DFT results

Calculations on Si occupying W sites at the coincidence-lattice interface of tetragonal WSi₂(110) against N-terminated TiN(111) (one antisite in an interface area of 0.71 nm², surface-cell ratio 4:9, relative rotation 0.2°, mismatch accommodated in TiN (1.2%, 0.4%)) with r²SCAN (remark: not checked against measurements; an idealized interface, with no sites tried inside the TiN) yield a surface segregation energy E_seg^surf relative to the antisite in bulk WSi₂, antisite on the WSi₂ fracture surface (negative if bound) of -7.63 eV. With r²SCAN, we obtain for S substituting for Si at the coincidence interface of tetragonal WSi2(110) with Si-terminated 3C-SiC(111) (1 solute per 0.71 nm², 4:9 surface unit cell match, twist angle 0.2°, SiC strain -1.7% and -2.5%) (remark: not checked against measurements; an idealized interface, with no sites tried inside the SiC) a ΔE_FS of a substitutional solute, bulk WSi₂ site to WSi₂ fracture surface (negative if bound) of -3.14 eV.